{"compound": "KLuO2", "space_group": "No. 160", "method": "GGA-PBEsol", "formation energy per atom [eV per atom]": -2.8}
{"compound": "BaGaSi", "space_group": "No. 47", "method": "r²SCAN+SOC", "formation energy per atom [eV per atom]": -0.6}
{"compound": "Hf2VC2", "space_group": "No. 166", "method": "MS1", "formation energy per atom [eV per atom]": -0.6}
{"compound": "PbHg2ZnSe4", "space_group": "No. 6", "method": "r2SCAN meta-GGA", "formation energy per atom [eV per atom]": -0.4}
{"compound": "V6PdSi", "space_group": "No. 200", "method": "MS-B86bl", "formation energy per atom [eV per atom]": -0.3}
{"compound": "C2Si3", "space_group": "No. 8", "method": "HSE06 hybrid DFT", "formation energy per atom [eV per atom]": 0.6}
{"compound": "ordered Cs0.5Rb0.5Cu2VS4", "space_group": "No. 6", "method": "optPBE-vdW", "formation energy per atom [eV per atom]": -1.0}
{"compound": "Fr2TlScCl6", "space_group": "Fm-3m", "method": "PBEsol+SOC", "formation energy per atom [eV per atom]": -1.9}
{"compound": "Mg3BeSe4", "space_group": "No. 215", "method": "HSE06 hybrid DFT", "remark": "doubtful: it includes the strain energy of another functional's geometry", "formation energy per atom [eV per atom]": -1.3}
{"compound": "Ta2TiVSi4", "space_group": "No. 25", "method": "r²SCAN+SOC", "formation energy per atom [eV per atom]": -0.3}
{"compound": "SrZrRhAl", "space_group": "No. 216", "method": "HSE06 hybrid DFT", "formation energy per atom [eV per atom]": -0.2}
{"compound": "Mg4SnTe5", "space_group": "Immm", "method": "rVV10", "remark": "doubtful: it includes the strain energy of another functional's geometry", "formation energy per atom [eV per atom]": -0.7}